{"formula": "MnBiO4", "sg": "I41/amd", "xc": "r2SCAN", "bulk modulus K [GPa]": 118}
{"formula": "AlC2N", "sg": "R-3m", "xc": "r2SCAN", "density ρ [g/cm3]": 2.61, "energy relative to the most stable decomposition products [meV atom⁻¹]": 1253, "E_coh per atom [eV per atom]": 5.47, "DOS(EF) [per eV per atom]": 0.21}